Calculations on CsKTl2I4 (No. 10) with r2SCAN + spin-orbit coupling yield a valence-band spin splitting of 0.00 meV, a valence-band spin-splitting constant of 0.00 eV Å, an energy separation of the spin-split conduction bands of 0.00 meV and a linear spin-splitting coefficient of the conduction band of 0.00 eV Å.
Calculations on FeP3 (No. 2) with r2SCAN + spin-orbit coupling yield a valence-band spin splitting of 0.00 meV, a valence-band spin-splitting constant of 0.00 eV Å, an energy separation of the spin-split conduction bands of 0.00 meV and a linear spin-splitting coefficient of the conduction band of 0.00 eV Å.
With r2SCAN + spin-orbit coupling, we obtain for Sr6PN2I3 (No. 12) a valence-band spin splitting of 0.00 meV, a valence-band spin-splitting constant of 0.00 eV Å, an energy separation of the spin-split conduction bands of 0.00 meV and a linear spin-splitting coefficient of the conduction band of 0.00 eV Å.
With r2SCAN + spin-orbit coupling, we obtain for CHLiO2 (No. 15) a valence-band spin splitting of 0.00 meV, a valence-band spin-splitting constant of 0.00 eV Å, an energy separation of the spin-split conduction bands of 0.00 meV and a linear spin-splitting coefficient of the conduction band of 0.00 eV Å.
With r2SCAN + spin-orbit coupling, we obtain for C8H3Cl2FN2 (No. 14) a valence-band spin splitting of 0.00 meV, a valence-band spin-splitting constant of 0.00 eV Å, an energy separation of the spin-split conduction bands of 0.00 meV and a linear spin-splitting coefficient of the conduction band of 0.00 eV Å.
With r2SCAN + spin-orbit coupling, we obtain for C4H8F4MoN2O4Zn (No. 152) a valence-band spin splitting of 0.00 meV and an energy separation of the spin-split conduction bands of 5 meV.
Calculations on SrMg2Sn2O7 (I4/mmm) with r2SCAN + spin-orbit coupling yield a valence-band spin splitting of 0.00 meV, a valence-band spin-splitting constant of 0.00 eV Å, an energy separation of the spin-split conduction bands of 0.00 meV and a linear spin-splitting coefficient of the conduction band of 0.00 eV Å.
Calculations on C19H15O2P (P-1) with r2SCAN + spin-orbit coupling yield a valence-band spin splitting of 0.00 meV, a valence-band spin-splitting constant of 0.00 eV Å, an energy separation of the spin-split conduction bands of 0.00 meV and a linear spin-splitting coefficient of the conduction band of 0.00 eV Å.
With r2SCAN + spin-orbit coupling, we obtain for Ag4SBr2 (No. 11) a valence-band spin splitting of 0.00 meV, a valence-band spin-splitting constant of 0.00 eV Å, an energy separation of the spin-split conduction bands of 0.00 meV and a linear spin-splitting coefficient of the conduction band of 0.00 eV Å.
Calculations on Ba4Pd3O9 (No. 1) with r2SCAN + spin-orbit coupling yield a valence-band spin splitting of 13 meV, a valence-band spin-splitting constant of 0.06 eV Å and an energy separation of the spin-split conduction bands of 0.00 meV.
With r2SCAN + spin-orbit coupling, we obtain for Na2Li2TiS4 (I-42m) a valence-band spin splitting of 5 meV and an energy separation of the spin-split conduction bands of 0.00 meV.
With r2SCAN + spin-orbit coupling, we obtain for LaPaSe4 (No. 123) a valence-band spin splitting of 0.00 meV, a valence-band spin-splitting constant of 0.00 eV Å, an energy separation of the spin-split conduction bands of 0.00 meV and a linear spin-splitting coefficient of the conduction band of 0.00 eV Å.
With r2SCAN + spin-orbit coupling, we obtain for RbPt2Te3 (No. 166) a valence-band spin splitting of 0.00 meV, a valence-band spin-splitting constant of 0.00 eV Å, an energy separation of the spin-split conduction bands of 0.00 meV and a linear spin-splitting coefficient of the conduction band of 0.00 eV Å.
With r2SCAN + spin-orbit coupling, we obtain for PtC10N2H10Cl2 (No. 2) a valence-band spin splitting of 0.00 meV, a valence-band spin-splitting constant of 0.00 eV Å, an energy separation of the spin-split conduction bands of 0.00 meV and a linear spin-splitting coefficient of the conduction band of 0.00 eV Å.
With r2SCAN + spin-orbit coupling, we obtain for BaAg2HfF8 (No. 10) a valence-band spin splitting of 0.00 meV, a valence-band spin-splitting constant of 0.00 eV Å, an energy separation of the spin-split conduction bands of 0.00 meV and a linear spin-splitting coefficient of the conduction band of 0.00 eV Å.
Calculations on C18H46Cl2N2O2Si2 (No. 2) with r2SCAN + spin-orbit coupling yield a valence-band spin splitting of 0.00 meV, a valence-band spin-splitting constant of 0.00 eV Å, an energy separation of the spin-split conduction bands of 0.00 meV and a linear spin-splitting coefficient of the conduction band of 0.00 eV Å.